| Formula | Space group | Case | Functional | Result |
|---|---|---|---|---|
| tetragonal BaNbRhAs2 | I-4m2 | - | PBEsol | K0 77 GPa |
| monoclinic SrAl6HfO12 | C2 | Vac_Al^0 (site 4 of 4), 40-atom cell, from the pure elements | HSE06 | formation enthalpy 11.01 eV |